Computed values

According to PBE, YNbO4 in Cmmm (on the lattice of TiNbO4) has a ⟨d_NN⟩ of 1.939 Å and a mean bond length between the Y site and its 6 nearest neighbours of 2.109 Å. According to PBEsol, an isolated sheet of cadmium iodide (+1% biaxial strain in its plane) has a ⟨d_NN⟩ of 2.981 Å, a geometric thickness (center to center of the outermost atoms) of 3.370 Å, a shortest center-to-vertex distance in the Cd coordination polyhedron of 2.981 Å and a maximum distance from Cd to its first-shell neighbors of 2.981 Å. According to r2SCAN, Rh1 Ru7 in #38 (+3.6% shear strain between [001] and [100]) has a ⟨d_NN⟩ of 2.631 Å, a shortest center-to-vertex distance in the Rh coordination polyhedron of 2.659 Å and a maximum distance from Rh to its first-shell neighbors of 2.766 Å. According to PBEsol, AlInGa2S6 in R3 (+3.6% shear strain between [0001] and [1-100]) has a ⟨d_NN⟩ of 2.388 Å, a shortest center-to-vertex distance in the Ga coordination polyhedron of 2.360 Å and a maximum distance from Ga to its first-shell neighbors of 2.686 Å. According to PBEsol, Pd1 Sb2 Sn1 in #160 (+2.25% shear strain between [11-20] and [1-100]) has a ⟨d_NN⟩ of 2.648 Å, a shortest center-to-vertex distance in the Pd coordination polyhedron of 2.584 Å and a maximum distance from Pd to its first-shell neighbors of 2.614 Å. According to PBE, Au1 Cd1 Sn2 in #187 (+2.4% uniaxial strain along [11-20], other dimensions held) has a ⟨d_NN⟩ of 2.903 Å, a shortest center-to-vertex distance in the Sn coordination polyhedron of 2.889 Å and a maximum distance from Sn to its first-shell neighbors of 3.164 Å. At the PBE level, N2 Nb1 Ti1 in #123 (on the lattice of HfTiN2) shows a ⟨d_NN⟩ of 2.166 Å and a mean bond length between the Nb site and its 6 nearest neighbours of 2.226 Å. According to PBEsol, spinel CoNi2S4 in Fd-3m (+2.4% biaxial strain in the (001) plane, other dimensions held) has a ⟨d_NN⟩ of 2.176 Å, a shortest center-to-vertex distance in the Co coordination polyhedron of 2.138 Å and a maximum distance from Co to its first-shell neighbors of 2.138 Å. At the PBEsol level, wurtzite CdSe in P63mc (+3% uniaxial strain along [0001], other dimensions held) shows a ⟨d_NN⟩ of 2.659 Å, a shortest center-to-vertex distance in the Se coordination polyhedron of 2.659 Å and a maximum distance from Se to its first-shell neighbors of 2.680 Å. According to r2SCAN, Al3B5N8 in Cm (+2% uniaxial strain along [100], other dimensions held) has a ⟨d_NN⟩ of 1.647 Å, a shortest center-to-vertex distance in the B coordination polyhedron of 1.571 Å and a maximum distance from B to its first-shell neighbors of 1.769 Å. At the PBEsol level, O6 Ru1 Sn1 Sr2 in #12 (+1% uniaxial strain along [100], other dimensions held) shows a ⟨d_NN⟩ of 2.100 Å, a shortest center-to-vertex distance in the Sn coordination polyhedron of 2.069 Å and a maximum distance from Sn to its first-shell neighbors of 2.071 Å. At the PBEsol level, WMoNbO9 in P4mm (on the lattice of WMoIrO9) shows a ⟨d_NN⟩ of 1.854 Å and a mean bond length between the Nb site and its 6 nearest neighbours of 1.929 Å. According to PBEsol, an isolated sheet of Bi1 F1 Sr1 Te2 has a ⟨d_NN⟩ of 2.764 Å, a geometric thickness (center to center of the outermost atoms) of 12.79 Å, a unit-cell parameter a of 4.287 Å and a Te-site bond distance averaged over the first neighbor shell of 3.057 Å. At the PBE+D3(BJ) level, S1 Se1 Sn1 in #186 (+1.5% biaxial strain in the (0001) plane, other dimensions held) shows a ⟨d_NN⟩ of 2.660 Å, a shortest center-to-vertex distance in the S coordination polyhedron of 2.634 Å and a maximum distance from S to its first-shell neighbors of 2.634 Å. At the PBE level, CoRu in Cmme (on the lattice of CoFe) shows a ⟨d_NN⟩ of 2.375 Å and a mean bond length between the Ru site and its 8 nearest neighbours of 2.495 Å. At the r2SCAN level, Ge1 N2 O1 Ti1 in #9 (+2.25% shear strain between [001] and [100]) shows a ⟨d_NN⟩ of 1.802 Å, a shortest center-to-vertex distance in the O coordination polyhedron of 1.766 Å and a maximum distance from O to its first-shell neighbors of 1.809 Å. According to PBEsol, Ge1 S4 Sb1 Y1 in #119 (on the lattice of GeBiSbS4) has a ⟨d_NN⟩ of 2.689 Å and a mean bond length between the Y site and its 6 nearest neighbours of 2.729 Å. At the r2SCAN level, Ge1 Pb2 Si1 in #12 (on the lattice of Sn2GeSi) shows a ⟨d_NN⟩ of 2.506 Å and a mean bond length between the Pb site and its 4 nearest neighbours of 2.736 Å. According to PBEsol, Al2 Co1 Pt1 in #10 (+1.5% shear strain between [100] and [010]) has a ⟨d_NN⟩ of 2.501 Å, a shortest center-to-vertex distance in the Al coordination polyhedron of 2.478 Å and a maximum distance from Al to its first-shell neighbors of 3.046 Å. According to LDA, rubidium iron molybdate in #164 (+3% uniaxial strain along [1-100], other dimensions held) has a ⟨d_NN⟩ of 1.861 Å, a shortest center-to-vertex distance in the O coordination polyhedron of 1.725 Å and a maximum distance from O to its first-shell neighbors of 1.862 Å. According to r2SCAN, Ag1 In1 in #123 (+3% biaxial strain in the (110) plane, other dimensions held) has a ⟨d_NN⟩ of 3.107 Å, a shortest center-to-vertex distance in the In coordination polyhedron of 3.107 Å and a maximum distance from In to its first-shell neighbors of 3.153 Å. At the PBEsol level, Al1 Bi2 In1 in #156 (on the lattice of InGaBi2) shows a ⟨d_NN⟩ of 2.793 Å and a mean bond length between the Al site and its 4 nearest neighbours of 2.781 Å. According to PBE, C1 Lu1 Re2 Si1 in #63 (on the lattice of LaRe2SiC) has a ⟨d_NN⟩ of 2.241 Å and a mean bond length between the Lu site and its 17 nearest neighbours of 3.220 Å. According to PBEsol, C1 Ge2 Si2 Sn1 in #44 (+2.4% biaxial strain in the (001) plane, other dimensions held) has a ⟨d_NN⟩ of 2.264 Å, a shortest center-to-vertex distance in the Si coordination polyhedron of 2.069 Å and a maximum distance from Si to its first-shell neighbors of 2.392 Å.